At the PBEsol barriers and modes in the five-frequency model level, Sn in Cu at 425 °C and +0.7 GPa (remark: positive pressure is hydrostatic tension) shows a log10 of the impurity diffusion coefficient in cm² s⁻¹ of -14.63.
According to PBEsol barriers and modes in the five-frequency model, Sb in Cu at 250 °C and +1 GPa (remark: positive pressure is hydrostatic tension) has a log10 of the impurity diffusion coefficient in cm² s⁻¹ of -18.10.
According to PBEsol barriers and modes in the five-frequency model, Sb in Ag at 350 °C and +1 GPa (remark: positive pressure is hydrostatic tension) has a log10 of the impurity diffusion coefficient in cm² s⁻¹ of -13.89.
According to PBEsol barriers and modes in the five-frequency model, Al in the Cu matrix at 650 °C has a log10 of the impurity diffusion coefficient in cm² s⁻¹ of -12.97.
At the PBEsol barriers and modes in the five-frequency model level, Bi impurity in Ag at 400 °C and −0.8 GPa (remark: positive pressure is hydrostatic tension) shows a log10 of the impurity diffusion coefficient in cm² s⁻¹ of -13.85.
At the PBEsol barriers and modes in the five-frequency model level, Pb impurity in Ag at 295 °C and −1.2 GPa (remark: positive pressure is hydrostatic tension) shows a log10 of the impurity diffusion coefficient in cm² s⁻¹ of -16.46.